Computed values

* GaF3(01-12) at its fivefold site, reaction GaH2* + F* + H2(g) → GaH3* + HF(g) at a top Ga atom (originally bonded to 5 F), 2.01 nm² cell: r²SCAN+rVV10 (remark: not checked against measurements; a state may be metastable) ligand uptake energy (negative = exothermic) 1.40 eV
* fluorinated anatase TiO2(101), with 10.3 F per nm², reaction Ti* + F* + H(Me2amd)(g) → Ti(Me2amd)* + HF(g) (Me2amd = N,N'-dimethylacetamidinate) at a top Ti atom (originally bonded to 4 O and 2 F), 1.16 nm² cell: r²SCAN+rVV10 (remark: not checked against measurements) ligand uptake energy (negative = exothermic) 0.25 eV